DFT results

- Ba6PdN (space group R-3), C substituting for N, 1 in 4: r2SCAN electronic DOS in a window of about ±0.4 eV centered on the Fermi energy 0.944 states/eV per atom
- Ir8Rh2Co (space group C2/m, #12), (001) face, 5.8 Å slab: r2SCAN+rVV10 net magnetic moment μ 0.70 μ_B/atom
- ScSbSe3 (space group P2_1/m, #11): rVV10 electron effective mass m* 0.66 m₀
- UNi2Al3 (space group Cmmm, #65), neutral Al vacancy (V(Al)) (site 2 of 2), 36 atoms per supercell: rVV10 electronic DOS in a window of about ±0.4 eV centered on the Fermi energy 1.000 states/eV per atom, cell spin magnetic moment 0.000 μ_B, largest local spin magnetic moment μ_spin 1.662 μ_B
- CdHg2S3 (space group I-4m2, #119), neutral Cd vacancy (V(Cd)), relative to the pure elements, supercell of 30 atoms: r2SCAN defect formation enthalpy ΔHf 3.99 eV
- BiSbSTe2, two-dimensional (2D) nanosheet: r2SCAN ionization potential (IP) 5.42 eV
- Zr2Ru3PdSi3 (space group Amm2, #38): LDA theoretical energy band gap 0.00 eV
- BaMg2Si2 (space group I4/mmm), Al substituting for Mg, 1 in 10: PBEsol electronic DOS in a window of about ±0.4 eV centered on the Fermi energy 0.348 states/eV per atom
- TaAu5 (space group Amm2), Mo substituting for Ta, 1 in 6: PBEsol electronic DOS in a window of about ±0.4 eV centered on the Fermi energy 0.514 states/eV per atom
- Ca2H3Cl (space group P-3m1, #164): sX-LDA theoretical energy band gap 2.08 eV
- AgCu2 (space group I4/mmm), (110) surface, 7.7 Å film: EAM (force field) surface energy per unit area 1.15 J/m^2
- SrMgSn (space group Pnma, #62), (001) face, 13.1 Å slab: PBEsol ionization potential (IP) 2.48 eV